{"formula": "Ta2O5", "sg": "Pbam", "xc": "DFT-PBE", "remark": "doubtful: it includes the strain energy of another functional's geometry", "ΔE relative to Pmm2 [meV per atom]": 8.52}
{"formula": "LiCd2Ge", "sg": "No. 216", "xc": "MS2", "density of electronic states g(E) within roughly 0.2 eV on either side of the Fermi level [states/eV per atom]": 0.401, "⟨vF⟩ [10⁵ m/s]": 9.270}
{"formula": "In3As2Sb", "sg": "No. 44", "xc": "DFT-PBEsol", "volume per atom [Å³ per atom]": 30}
{"formula": "Mo2N", "sg": "No. 141", "xc": "DFT-PBE", "density of electronic states g(E) within roughly 0.2 eV on either side of the Fermi level [states/eV per atom]": 0.662}
{"formula": "α-CsCl", "sg": "No. 221", "case": "(001) biaxial strain, ε∥ = +1.5%, ε⊥ = 0", "xc": "DFT-PBE", "⟨ε∞⟩": 2.690, "expt.": "unstrained CsCl (Pm-3m): electronic permittivity 2.6 (square of refractive index)"}
{"formula": "Pb3ZrHf2O9", "sg": "P4/mmm", "xc": "SevenNet-0 (machine-learned potential)", "remark": "without LO-TO splitting", "highest-frequency Γ mode without LO–TO splitting [cm⁻¹]": 741}
{"formula": "Ti3WCN3", "sg": "No. 156", "xc": "DFT-PBE", "density of electronic states g(E) within roughly 0.2 eV on either side of the Fermi level [states/eV per atom]": 0.654}
{"formula": "Y4PSe3", "sg": "Pm-3m", "xc": "PET-MAD-S 1.6 (machine-learned potential)", "G_Hill [GPa]": 33.05, "polycrystalline Young's modulus (Hill) [GPa]": 86.35, "elastic stiffness c11 [GPa]": 185.5, "elastic stiffness c12 [GPa]": 18.65, "elastic stiffness c44 [GPa]": 15.74}
{"formula": "HfGe5N8", "sg": "No. 82", "xc": "PET-MAD-S 1.6 (machine-learned potential)", "elastic stiffness c44 [GPa]": 111.5, "Poisson's ratio (Voigt–Reuss–Hill average)": 0.334}
{"formula": "NbS2", "case": "two-dimensional structure", "xc": "DFT-HSE06", "remark": "doubtful: this k-mesh is coarse for a metal", "E_vac − EF [eV]": 5.4}
{"formula": "In2AlN3", "sg": "I-4m2", "case": "on the lattice of Ga2AlN3", "xc": "MACE-MPA-0 (machine-learned potential)", "G_Hill [GPa]": 30.10, "polycrystalline Young's modulus (Hill) [GPa]": 87.61, "elastic stiffness c11 [GPa]": 424.2, "elastic stiffness c12 [GPa]": 226.9, "elastic stiffness c13 [GPa]": 327.0, "elastic stiffness c33 [GPa]": 348.4}
{"formula": "Sc3AlO6", "sg": "R3", "xc": "SevenNet-0 (machine-learned potential)", "G_Hill [GPa]": 84.65, "polycrystalline Young's modulus (Hill) [GPa]": 219.7, "elastic stiffness c11 [GPa]": 316.3, "elastic stiffness c12 [GPa]": 148.9, "elastic stiffness c13 [GPa]": 115.8, "elastic stiffness c33 [GPa]": 255.3}
{"formula": "ZnMg3O4", "sg": "No. 65", "xc": "DFT-PBEsol", "G_Hill [GPa]": 107.0, "polycrystalline Young's modulus (Hill) [GPa]": 264.5, "ΔE relative to P4/mmm [meV per atom]": -0.96, "Poisson's ratio (Voigt–Reuss–Hill average)": 0.236, "longitudinal acoustic velocity (polycrystalline average) [km s⁻¹]": 8.343}
{"formula": "delta-MoN", "sg": "No. 186", "case": "biaxial ε∥ = +2%, (0001) plane", "xc": "DFT-PBE", "lattice strain Δd/d0 of the (0001) planes [%]": -1.167}
{"formula": "Ti2NbTa2Si5", "sg": "R3m", "xc": "DFT-PBE", "volume per atom [Å³ per atom]": 17}
{"formula": "B2NAs", "sg": "No. 115", "xc": "DFT-PBEsol", "remark": "without LO-TO splitting", "highest-frequency Γ mode without LO–TO splitting [cm⁻¹]": 836}